First-principles data

formula & space group & system & experimental value & method & remark & result \\
\hline
AsIn8N2P3Sb2 & #5 & - & - & SevenNet-0 (machine-learned potential) & without LO-TO splitting & highest zone-center phonon frequency 373 cm⁻¹ \\
CrGe2 & #180 & lattice fixed to that of CrSi2 & - & DFT-HSE06 & - & theoretical band gap 1.31 eV \\
B3W2 & #44 & -0.5% (100) biaxial strain & - & LAK & - & density of states within about 0.2 eV of the Fermi level 0.243 states/eV per atom \\
GeIrMnMo & #216 & +2% strain along [001], no Poisson relaxation & - & DFT (LDA) & - & net magnetic moment 0.54 μB per atom \\
Cd2Hg2Se5Zn & #119 & -1% [001] uniaxial strain & - & DFT-HSE06 & - & theoretical smallest direct gap 0.804 eV; energy relative to the unstrained cell 0.294 meV/atom; uniaxial stress, positive in tension -0.288 GPa \\
Ba4Bi2O & #107 & - & - & vdW-DF-cx & - & theoretical band gap 0.85 eV \\
CoMoO6Y2 & #148 & - & - & PET-OMat-S (machine-learned potential) & not the ground state; doubtful: it relaxed to a cell whose proportions differ from the given one's by over 8% & lowest optical phonon at the zone centre (negative if imaginary) -176.4 cm⁻¹ \\
Cu2O2Sr & #141 & +1% (100) biaxial strain & - & MACE-MPA-0 (machine-learned potential) & - & energy relative to the unstrained cell 1.408 meV/atom; mean in-plane stress, positive in tension 1.459 GPa \\
rock-salt InAs & Fm-3m & - & InAs (zincblende, F-43m): formation enthalpy = -57.7 kJ/mol (300 K) & DFT-PBEsol & - & formation energy -0.07 eV per atom \\
CsF4Sb & #5 & - & - & SevenNet-0 (machine-learned potential) & - & formation energy -2.55 eV per atom \\
InSb2Zn2 & #139 & +2.4% (110) biaxial strain & - & HSE12s & - & density of states within about 0.2 eV of the Fermi level 0.281 states/eV per atom; energy relative to the unstrained cell 4.724 meV/atom; mean in-plane stress, positive in tension 1.082 GPa \\
Ag2Mo5 & #12 & - & - & HISS & - & theoretical band gap 0.00 eV \\
AlGa2Hf & #123 & - & - & MACE-MPA-0 (machine-learned potential) & - & bulk modulus 110 GPa \\
BaPdSb2 & #63 & - & - & vdW-DF-cx & doubtful: it includes the strain energy of another functional's geometry & formation energy -0.84 eV per atom \\
Cd3MgS2SeTe & #6 & - & - & PET-OMat-S (machine-learned potential) & - & volume 28.7 Å³ per atom \\
As2Si2TaV & #99 & +1.2% (110) biaxial strain & - & DFT-HSE06 & - & density of states within about 0.2 eV of the Fermi level 0.168 states/eV per atom; energy relative to the unstrained cell 5.592 meV/atom; mean in-plane stress, positive in tension 4.885 GPa \\
1T-S2V & #164 & at 1.5 GPa & - & SCAN+rVV10 & - & volume 16.5 Å³ per atom \\
Pd5SnTe2 & #139 & +2% (001) biaxial strain & - & DFT (LDA) & - & density of states within about 0.2 eV of the Fermi level 0.474 states/eV per atom \\
Ir3Ru7 & #187 & - & - & PET-OMat-S (machine-learned potential) & - & formation energy -0.03 eV per atom \\
Al5Ni2Pt2Ru & #99 & - & - & DFT-PBEsol & - & formation energy -0.80 eV per atom \\
HgS2Sn & #164 & - & - & DFT-PBEsol & - & shear modulus (Hill average) 13.92 GPa; Young's modulus (Hill average) 34.96 GPa; elastic constant C11 84.57 GPa; elastic constant C12 23.69 GPa; elastic constant C13 7.75 GPa; elastic constant C33 20.66 GPa \\
Lu2NO & #166 & - & - & DFT-PBEsol & - & formation energy -2.50 eV per atom \\
Li2AuTaSe2S2 & Fmm2 & - & - & evGW@r²SCAN & - & theoretical band gap 1.88 eV \\
Fe2SiZn & #123 & +3% [001] uniaxial strain & - & DFT-PBEsol & - & net magnetic moment 0.34 μB per atom \\
Co4Cu3Ni5 & #25 & - & - & DFT (LDA) & doubtful: it includes the strain energy of another functional's geometry & formation energy 0.11 eV per atom \\
Cu3GeO4 & #121 & - & - & r²SCAN+rVV10 & - & theoretical band gap 0.00 eV \\
F & #217 & - & - & r²SCAN+D3(BJ) & - & mean electron effective mass 1.77 electron masses \\
BeAg2PbTe4 & Ama2 & - & - & DFT-PBEsol & - & formation energy -0.05 eV per atom \\
As5Ga6P & #5 & - & - & GLLB-SC & - & mean electron effective mass 0.05 electron masses \\
InLaS2 & #166 & +3% (0001) biaxial strain & - & GW (G₀W₀@PBEsol) & - & theoretical smallest direct gap 2.392 eV \\
L12 GeNi3 & - & - & formation enthalpy = -117 kJ/mol & DFT-PBEsol & - & formation energy -0.35 eV per atom \\
tetragonal RhTi & - & -3% [001] uniaxial strain & - & DFT-r2SCAN & doubtful & energy relative to the unstrained cell 3.255 meV/atom \\